Computed values

With HSE12s, we obtain for an As$_{Pt}$ center in Cr3Si-type Mo$_3$Pt (dopant: As, 6.25%) a N(E) within ~0.4 eV of E$_F$ of 0.790 states/eV per atom. With BEEF-vdW, we obtain for a Cl$_{Te}$ center (site 1 of 5) in CdHg$_7$S$_3$Te$_5$ (P1, no. 1) (1-in-10 replacement) a computed HOMO-LUMO gap of 0.000 eV. With BEEF-vdW, we obtain for a P$_{Se}$ center in Mo$_3$S$_7$SeTa (P3m1, no. 156) (1-in-4 replacement) a N(E) within ~0.4 eV of E$_F$ of 0.297 states/eV per atom. Calculations on a Li$_{Ni}$ center (site 2 of 2) in B$_3$CoFeNi (Cm, no. 8) (1-in-6 replacement) with r2SCAN yield a lattice parameter a of 7.284 Å, a unit cell dimension b of 2.905 Å, a lattice parameter c of 8.889 Å, a doped-site bond distance d$_{avg}$, averaged over the 7 nearest neighbours of 2.185 Å and a relative change in mean atomic volume of 0.234 %. Calculations on a Ge$_{Al}$ center (next to 6 Al, 2 Cu, 2 Ti and 2 W) in Al$_8$CuTi$_2$W (Amm2, no. 38) (1-in-24 replacement) with PBEsol yield a substitution energy E$_{sub}$ of 0.31 eV. Calculations on the MnRuScSi$_2$(100) surface (I$\bar{4}$m2, no. 119) (t$_{film}$ = 5.8 Å) with r2SCAN yield an average nearest-neighbor distance ⟨d$_{NN}$⟩ of 2.450 Å, a geometric slab thickness excluding atomic radii of 4.224 Å and a minimum interatomic distance of 2.299 Å. With vdW-DF-cx, we obtain for the Ca$_2$MgPd$_2$(100) surface (Immm, no. 71) (t$_{film}$ = 6.5 Å) a N(E) within ~0.2 eV of E$_F$ of 0.475 states/eV per atom. Calculations on the (110) surface of PbCO2Cl (C2/m) (4.1 Å film) with BLYP yield an IP of 6.65 eV. Calculations on the BC$_3$K$_2$N$_3$(010) surface (Fdd2, no. 43) (t$_{film}$ = 13.3 Å) with r2SCAN+rVV10 yield an IP of 3.89 eV. Calculations on an Y$_{Nb}$ center (5-fold site) in gamma-N$_3$Nb$_4$ (I4/mmm, no. 139) (1-in-20 replacement) with PBEsol yield a substitution energy E$_{sub}$ of -0.44 eV. With HSE06+D3(BJ), we obtain for a neutral Va$_{Te}$ center (site 2 of 4) in TaTe$_8$V$_3$ (P$\bar{6}$m2, no. 187) (36-atom supercell) a N(E) within ~0.4 eV of E$_F$ of 0.299 states/eV per atom, a spin polarization around the Fermi energy of 13.57 %, a cell spin magnetic moment of 10.15 Bohr magnetons and a largest atomic spin magnetic moment of 1.756 Bohr magnetons. Calculations on a neutral Zn$_{Sn}$ center in BaSiSnSrZn$_2$ (P3m1, no. 156) (24-atom supercell) with HSE06 yield a N(E) within ~0.4 eV of E$_F$ of 0.274 states/eV per atom. With HSE06, we obtain for a Nb$_{V}$ center in O$_7$P$_2$V (P2$_1$, no. 4) (1-in-4 replacement) a computed HOMO-LUMO gap of 1.682 eV, a cell spin magnetic moment of 4 Bohr magnetons and a largest atomic spin magnetic moment of 1.662 Bohr magnetons. With HSE12+SOC, we obtain for the FeHfMgSc(110) surface (P4mm, no. 99) (t$_{film}$ = 10.8 Å) a N(E) within ~0.2 eV of E$_F$ of 0.314 states/eV per atom. Calculations on the B2 RuV(110) surface (t$_{film}$ = 12.6 Å) with r2SCAN+SOC yield an E$_{surf}$ of 2.46 J/m2. With PBEsol, we obtain for the BaGa$_2$Ge$_2$(100) surface (Cmcm, no. 63) (t$_{film}$ = 8.8 Å) a N(E) within ~0.2 eV of E$_F$ of 0.328 states/eV per atom. Calculations on a B$_{C}$ center in C$_4$NbTi$_4$ (I4/m, no. 87) (1-in-16 replacement) with PBEsol yield a N(E) within ~0.4 eV of E$_F$ of 0.381 states/eV per atom. Calculations on As$_3$In$_7$P$_4$ (R3m, no. 160) with HSE06 yield a computed largest eigenvalue gap in the neighborhood of the Fermi level of 0.807 eV and a computed HOMO-LUMO gap of 0.807 eV. Calculations on the CrGa$_2$Ir(110) surface (Fm$\bar{3}$m, no. 225) (t$_{film}$ = 6.4 Å) with HSE06 (remark: doubtful: it includes the strain energy of another functional's geometry) yield an E$_{surf}$ of 1.16 J/m2. With r2SCAN, we obtain for a C$_{Ga}$ center in TlSe-type GaInTe$_2$ (1-in-8 replacement) a substitution energy E$_{sub}$ of 4.75 eV. With r2SCAN+D3(BJ), we obtain for GaN$_4$ScY$_2$ (C2/m, no. 12) a formation energy from the elements of -1.53 eV per atom. Calculations on an O$_{N}$ center in Ca$_2$N (R$\bar{3}$m, no. 166) (1-in-16 replacement) with r2SCAN yield a substitution energy E$_{sub}$ of -3.71 eV. With HISS, we obtain for the BiCsGaH(11$\bar{2}$0) surface (P3m1, no. 156) (t$_{film}$ = 9.1 Å) (remark: doubtful: it includes the strain energy of another functional's geometry) an E$_{surf}$ of 0.31 J/m2. With PBEsol, we obtain for the Mg$_2$Nb$_2$O$_7$(110) surface (C2/m, no. 12) (t$_{film}$ = 5.2 Å) a CBM depth below vacuum of 3.61 eV. With LDA, we obtain for Al2GaPAs2 (Imm2) an average volume per atom of 21.5 Å3/atom. With r2SCAN, we obtain for the (100) surface of MnAuO3 (P21/m) (4.4 Å film) (remark: not the ground state) an E$_{surf}$ of 0.60 J/m2. With r2SCAN, we obtain for the HgMg$_2$Se$_5$Zn$_2$(11$\bar{2}$0) surface (R3m, no. 160) (t$_{film}$ = 8.3 Å) an IP of 6.01 eV. Calculations on the (110) surface of Mg3Sc4Rh (P4/mmm) (9.2 Å film) with HSE06 (remark: doubtful: it includes the strain energy of another functional's geometry) yield an E$_{surf}$ of 1.16 J/m2. Calculations on AsSBr (P21/m) with r2SCAN+D3(BJ) (remark: doubtful) yield an electron effective mass of 0.39 m0. With r2SCAN+rVV10, we obtain for InScTe$_3$ (Cmc2$_1$, no. 36) a formation energy from the elements of -0.92 eV per atom. Calculations on BrClGeI$_2$Rb$_2$ (Immm, no. 71) with PET-MAD-S 1.6 (machine-learned potential) (remark: doubtful: the cell and its end members may not have kept one structure) yield an enthalpy of mixing ΔH$_{mix}$ from the Immm end members Rb$_2$GeClBr$_3$ and Rb$_2$GeClI$_3$ of -21.69 meV atom⁻¹. Calculations on AgCsF$_6$Pb (P312, no. 149) with PBEsol (remark: doubtful) yield an ε$_∞$ (isotropic average) of 2.379 and a polarization-averaged long-wavelength refractive index of 1.542.